Task: estimate the ωB97M-V/SMD//B3LYP-D4 with no outer waters result for [Fe(C2H3O2)2(H2O)4](aq) (octahedral, quintet, ligand bound by 2 carboxyl O; ligand, in any protonation state: acetate).
Answer: min. Wiberg BO for Fe–O(carboxyl) 0.20, highest Wiberg bond index for coordination of the ligand's carboxyl oxygen to iron 0.22, Fe–Ow Wiberg bond index (min) 0.13 and maximum iron–water bond order (Wiberg) 0.15